Calculations on trigonal TaTi₂Si₂C₅ in P3m1 with DFT (r2SCAN) yield an enthalpy of formation of -0.17 eV/atom. With WC, we obtain for cubic LaAgO₃ in Pm3̄m (in the LaCuO₃ lattice) an electronic density of states near the Fermi level (within about 0.2 eV) of 0.144 states/eV per atom. With DFT-PBEsol, we obtain for Ni5Al3 in P3m1 (no spin) an atomic volume of 11.9 Å³/atom. Calculations on orthorhombic Fe₃Co₃PdNi₅ in Pmm2 with AM05 yield an electronic density of states near the Fermi level (within about 0.4 eV) of 0.871 states/eV per atom, a spin polarization near the Fermi level of -50.68 % and a largest local spin magnetic moment μ_spin of 2.769 Bohr magnetons. Calculations on rhombohedral Cu₂Al₅ in R3̄m with DFT-PBEsol yield an electronic density of states near the Fermi level (within about 0.2 eV) of 0.339 states/eV per atom. With PET-OMat-S (machine-learned potential), we obtain for monoclinic La₂CoAg in P2₁/m (-0.75% axial strain in the [010] direction) (remark: doubtful: it relaxed to a cell whose proportions differ from the given one's by over 8%) an atomic volume of 25.8 Å³/atom. Calculations on orthorhombic MgCd₃O₄ in Cmmm (Immm site ordering) with DFT (r2SCAN) yield an energy relative to the Cmmm ordering of 0.000 meV/atom. With DFT-PBEsol, we obtain for orthorhombic SrMgZnSb₂ in Cmc2₁ a reflectance R at λ = 589 nm of 53.67 %, a refractive index n (λ = 589 nm) of 5.617, an optical constant k at λ = 589 nm of 2.171, a refractive index n (λ = 193 nm) of 0.642 and an optical constant k at λ = 193 nm of 2.026. With MVS, we obtain for KGaBr6 in P1 a calculated E_g (direct) of 2.659 eV. With DFT (r2SCAN), we obtain for tetragonal NpNi₂Si₂ in I4/mmm an atomic volume of 14.9 Å³/atom. With EV93, we obtain for trigonal Ru₂Co₇Ni in P3m1 (external pressure of 20 GPa) an electronic density of states near the Fermi level (within about 0.2 eV) of 0.913 states/eV per atom, a spin polarization near the Fermi level of -31.48 % and a largest local spin magnetic moment μ_spin of 1.669 Bohr magnetons. Calculations on KBa2O6I in R-3 with DFT (r2SCAN) yield a calculated E_g (direct) of 3.911 eV. With rVV10, we obtain for triclinic C₃S₈ in P1̄ a calculated E_g (direct) of 1.450 eV. Calculations on hexagonal Hf₃Pt₂PdAl₃ in P6̄2m with WC yield an electronic density of states near the Fermi level (within about 0.2 eV) of 0.294 states/eV per atom. Calculations on orthorhombic Hg₂CdO₃ in Cmc2₁ with DFT (r2SCAN) (remark: without LO-TO splitting) yield a highest-frequency Γ mode without LO–TO splitting of 457 cm-1. With RS-DDH, we obtain for C2H9N4O4P in Cc a calculated energy gap of 8.63 eV.